Compound & System & Method & Remark & Mean ICOHP of the intact back bonds to Ge before the modification (surface Ge bonded to 1 Cl of the added atoms) [eV] & Mean ICOHP of the intact back bonds to Ge after the modification (surface Ge bonded to 1 Cl of the added atoms) [eV] \\
\hline
Ge(110) with top-site H termination (one H per top Ge atom) and 8.8 Cl per nm² substituted for H & 1.36 nm² surface cell & r2SCAN+rVV10 & from a provisional projection & -5.32 & -5.35 \\